DFT results

BaCaMnO4 (I4mm) was studied in HSE, where its magnetic moment per atom equals 0.00 μB/atom.

C12H8AuN5O3 (C2) (+1.5% (001) biaxial strain) was studied in HSE06+D3(BJ), where its me* equals 3.39 m₀.

Within MACE-MPA-0 (machine-learned potential), WFePt6 (P4/mmm) is found to have an arithmetic mean of the Voigt and Reuss shear moduli of 107.2 GPa, an E_VRH of 284.7 GPa, a maximum phonon frequency at Γ (simulation cell) of 179.5 cm-1, a Hill-averaged Poisson ratio of 0.328, a longitudinal acoustic velocity (polycrystalline average) of 4.678 km s⁻¹ and an aggregate shear-wave velocity VS of 2.365 km s⁻¹.

Ge3Si4C3 (R3m) was studied in MS2, where its DOS within ~0.2 eV of EF equals 0.117 states/eV per atom.

Within HSE, Mg2Co2Ge (P4/mbm) (remark: doubtful) is found to have a magnetic moment per atom of 0.65 μB/atom.

Within B3LYP, Pb4Cd2Se5Te (P-3m1) is found to have a calculated bandgap of 1.24 eV.

Within PET-OMat-S (machine-learned potential), Li2BaGeS3Se (Cm) is found to have a bulk modulus B0 of 37 GPa.

Within GGA-PBEsol, YSc2Al2N5 (R3m) is found to have a formation energy of -1.62 eV/atom.

Ta2PtAl3 (R-3m) was studied in GGA-PBEsol, where its V/N equals 15.3 Å³ per atom.

C10H10Br2O2 (Cc) (at a pressure of 2 GPa) was studied in r2SCAN+rVV10, where its reciprocal of the direction-averaged inverse hole effective mass equals 2.062 m₀.

BaAg2SiO3Se (Cmm2) (+1% biaxial strain in the (100) plane) was studied in r²SCAN, where its me* equals 0.36 m₀.

Within GGA-PBEsol, A15 V3Ga is found to have a crystal density of 6.934 g/cc, a mean nearest-neighbor separation of 2.441 Å, a cell parameter a of 4.741 Å and a mean distance d_avg of the 12 nearest atoms from the Ga site of 2.651 Å. In experiments on it, the density is 6.6 g/cm³ (A15 (Cr3Si type)) and a = 4.816 Å (A15).